| crystal | symmetry | theory | remark | alloy formation enthalpy from the P2/m parent compounds Sr2CaSnTe4 and Sr2CaSnSe4 [meV atom⁻¹] |
|---|---|---|---|---|
| SnCaSr2TeSe3 | Pm | rSCAN | doubtful: it includes the strain energy of another functional's geometry | 20.80 |
| SnCaSr2Te2Se2 | P2/m | rSCAN | doubtful: it includes the strain energy of another functional's geometry | 48.67 |